Computed values

Q: What does DFT (r2SCAN) give for orthorhombic Cd2BaO3(010) [Immm, #71]?
A: The surface energy is 0.72 J/m2.

Q: What does DFT (r2SCAN) give for triclinic Bi11Ni7CoZrEr10(100) [P1, #1]?
A: The adsorption energy of whole CH4 in r2SCAN is -0.21 eV.

Task: estimate the r²SCAN+D4 result for Y6BiTe7I7 [R32].
Answer: barrier to sliding 0.15 meV/Å² and barrier to sliding, at the harder gap if there are two 0.80 meV/Å²

Q: What does r²SCAN+rVV10 give for CsBiO3 [P63/mmc]?
A: The volume is 21.1 Å³/atom.